First-principles data

Calculations on triclinic RuAlSi₁₄N₃₂ (space group P1) with r2SCAN yield a crystal density of 4.47 g/cc, an energy relative to competing phases of 442 meV per atom and an E_coh of 5.26 eV/atom.

With r2SCAN+U, we obtain for monoclinic Mg₄CuO₅ (space group C2/m) a crystal density of 4.28 g/cc and an energy relative to competing phases of 33 meV per atom.

With r2SCAN, we obtain for tetragonal AlCoW₆Ta₂ (space group P4/mmm) a crystal density of 16.39 g/cc, an energy relative to competing phases of 222 meV per atom, an E_coh of 7.17 eV/atom and a density of states at the Fermi energy of 0.87 per eV per atom.

Calculations on MoGe2 (space group P4/nmm) with r2SCAN yield a crystal density of 8.42 g/cc, an E_coh of 4.54 eV/atom and a density of states at the Fermi energy of 0.126 per eV per atom. Experimentally, MoGe2 (β, MoSi2 type, I4/mmm) has a density of 8.91 g/cm³ (X-ray).

With r2SCAN, we obtain for tetragonal HfK₂GeO₅ (space group P4/nmm) a crystal density of 4.78 g/cc, an energy relative to competing phases of 64 meV per atom and an E_coh of 5.40 eV/atom.

With r2SCAN, we obtain for monoclinic In₁₅CdO₂₄ (space group P2/c) a crystal density of 7.00 g/cc, an energy relative to competing phases of 28 meV per atom and an E_coh of 4.40 eV/atom.

With r2SCAN, we obtain for orthorhombic AlRe₂W₂Si₇ (space group Imm2) a crystal density of 10.02 g/cc, an energy relative to competing phases of 53 meV per atom, an E_coh of 5.94 eV/atom and a density of states at the Fermi energy of 0.22 per eV per atom.

Calculations on Ti2V10W3Ag5 (space group P4/mmm) with PBEsol yield a crystal density of 9.62 g/cc, an energy relative to competing phases of 19 meV per atom and a density of states at the Fermi energy of 1.00 per eV per atom.

With r2SCAN, we obtain for orthorhombic Nb₂SrO₄ (space group Pbcm) a crystal density of 5.97 g/cc, an energy relative to competing phases of -28 meV per atom and an E_coh of 6.61 eV/atom.

With r2SCAN, we obtain for hexagonal CsF (cesium fluoride) (space group P6₃/mmc) a crystal density of 4.68 g/cc, an energy relative to competing phases of -347 meV per atom and an E_coh of 3.63 eV/atom. When CsF (Fm-3m) is measured, the density is 4.64 g/cm³ (single crystal) and the cohesive energy is 164.5 kcal/mol, or 3.567 eV per atom.

Calculations on tetragonal W₂LaSr₂N₆ (space group I4/mmm) with r2SCAN yield a crystal density of 7.84 g/cc, an energy relative to competing phases of -43 meV per atom, an E_coh of 5.95 eV/atom and a density of states at the Fermi energy of 0.10 per eV per atom.

With r2SCAN+rVV10, we obtain for orthorhombic HfMg₂Te₄ (space group Cmmm) a crystal density of 6.03 g/cc, an energy relative to competing phases of 54 meV per atom and an E_coh of 3.86 eV/atom.

Calculations on orthorhombic Ag₂Y₂Ba₃O₅Te₂ (space group Cmc2₁) with r2SCAN yield a crystal density of 6.33 g/cc, an energy relative to competing phases of 25 meV per atom and an E_coh of 5.31 eV/atom.

With r2SCAN, we obtain for Pt3AgSn4 (space group P-3m1) a crystal density of 11.49 g/cc, an energy relative to competing phases of 68 meV per atom, an E_coh of 4.52 eV/atom and a density of states at the Fermi energy of 0.34 per eV per atom.

With r2SCAN+rVV10, we obtain for tetragonal silicon disulfide (space group I4̄2d) a crystal density of 2.35 g/cc, an energy relative to competing phases of 7 meV per atom and an E_coh of 4.40 eV/atom. In experiments on SiS2 (Ibam), the density is 2020 kg/m³ (298 K) and the cohesive energy is 4.21 eV per atom (heats of formation).

Calculations on orthorhombic Zr₄BC (space group Imma) with r2SCAN yield a crystal density of 5.90 g/cc, an energy relative to competing phases of 82 meV per atom, an E_coh of 6.65 eV/atom and a density of states at the Fermi energy of 0.63 per eV per atom.